First-principles data

| Crystal | Symmetry | Case | Method | Remark | Bulk modulus [GPa] | observed |
|---|---|---|---|---|---|---|
| Pd3Ni | P4/nmm | - | PET-OMat-S (machine-learned potential) | - | 167 | - |
| Na2Li2HfS2O2 | C2/m | - | MACE-MPA-0 (machine-learned potential) | - | 47 | - |
| RuIn2 | I4/mcm | on the lattice of RuSn2 | HSE | - | 68 | - |
| ordered Cd0.25Zn0.75Te | I-42m | - | GGA-PBEsol | - | 48 | - |
| NaCaCoH6 | F-43m | - | GGA-PBEsol | - | 47 | - |
| Co8MoWTi2 | P3m1 | - | r²SCAN | doubtful | 208 | - |
| Li2SiSe2S | Cmc21 | - | MACE-MPA-0 (machine-learned potential) | - | 27 | - |
| AlPdTcTi | F-43m | - | vdW-DF2 | - | 160 | - |
| TlNiScF6 | P312 | - | GGA-PBEsol | - | 39 | - |
| CuNi6Mn | P4/mmm | - | MACE-MPA-0 (machine-learned potential) | - | 178 | - |
| TlAsP2S6 | P21 | - | PET-MAD-S 1.6 (machine-learned potential) | - | 13 | - |
| PbAg2BeS4 | I-42m | - | r²SCAN | - | 63 | - |
| Hf3Ga3Al2 | Pmmm | - | HSEsol | - | 118 | - |
| SnCaBr4 | C2/m | - | rev-vdW-DF2 | - | 16 | - |
| LiCaBN2 | I-4m2 | - | AM05+U | - | 62 | - |
| ordered Ta0.1Nb0.9 | P4/mmm | - | GFN1-xTB (tight binding) | - | 109 | - |
| PbGaIO6 | P312 | - | MACE-MPA-0 (machine-learned potential) | - | 82 | - |
| ZnFeTi4 | P4/mmm | - | MACE-MPA-0 (machine-learned potential) | - | 136 | - |
| Ni3FeBa2P8 | P-4m2 | - | SevenNet-l3i5 (machine-learned potential) | - | 93 | - |
| CuKH3 | I4/mmm | - | r²SCAN | - | 22 | - |
| InRhTa4 | I422 | - | MACE-MPA-0 (machine-learned potential) | doubtful: the cell is unstable against strain in DFT | 208 | - |
| NpN | P63mc | - | GGA-PBEsol | doubtful | 140 | - |
| CdPt2Sc | P4/mmm | on the lattice of ScPt2Zn | GGA-PBEsol | - | 239 | - |
| AlCuSe2 | P42/m | - | r²SCAN | - | 13 | AlCuSe2 (chalcopyrite, I-42d): bulk modulus 84 GPa |
| C20F18N4 | P-1 | - | rVV10 | - | 13 | - |
| RuV7 | I4/mmm | - | MACE-MPA-0 (machine-learned potential) | - | 215 | - |
| PbSn2HgSe4 | Imma | Imma order with 62% unlike pairs | PET-OMat-S (machine-learned potential) | - | 48 | - |
| AlRh6Zr | P4/mmm | - | SevenNet-0 (machine-learned potential) | - | 196 | - |
| ordered Cs0.5K2.5P | P3m1 | - | r²SCAN | - | 15 | - |
| Sc3Sb2Se | Immm | - | HSE | - | 77 | - |
| Pd3Co3Fe | Imm2 | - | MACE-MPA-0 (machine-learned potential) | - | 164 | - |
| Ni2PdCo3Fe6 | P4/mmm | - | SevenNet-0 (machine-learned potential) | - | 120 | - |